## A-type lanthanum sesquioxide, C dopant on a La site (C_La), charge +3, spin 1, about C1 symmetry, nucleus: La with 7 O at 2.29 to 2.71 Å, 6.38 Å from the atom with the most spin
r²SCAN on HSE06 geometries results
remark: a lower, rearranged state exists; not fully relaxed; the isotropic part lacks core polarization
isotropic ¹³⁹La hyperfine coupling a: 8.76 MHz
axial ¹³⁹La hyperfine coupling b (A∥ = a + 2b): 19.0 MHz